With DD-PBE0 on HSE06 geometries, we obtain for a scandium dopant on a silicon site adjacent to oxygen in an interstitial position in 4H-SiC (4H polytype, charge +1, spin 1, on the quasi-cubic site of Si, about C1 symmetry, nucleus: C with 1 O at 1.37 Å, 2 Si at 1.83 Å and 1 Sc at 2.48 Å, with the most spin) (remark: the ground state is unsure) an isotropic ¹³C hyperfine coupling constant of 33.5 MHz, a ¹³C anisotropic hyperfine parameter b (A∥ = a + 2b) of 29.1 MHz and an integrated spin magnetization in the atom's Voronoi volume of 0.590 electrons.
Calculations on the aluminum–vacancy pair in C (Fd3̄m, no. 227) (charge -1, spin 1, about D3d symmetry, nucleus: C with 4 C at 1.52 to 1.55 Å, 1.52 Å from the atom with the most spin, mean of 6 alike) with r²SCAN on HSE06 geometries (remark: in a test radical the isotropic part was over 25% off the all-electron value) yield an isotropic ¹³C hyperfine coupling constant of -4.54 MHz and a ¹³C anisotropic hyperfine parameter b (A∥ = a + 2b) of 0.42 MHz.